DFT results

At the vdW-DF3-opt2 level, BiSF (P3m1, trigonal) shows a volume of 20.5 Å³/atom.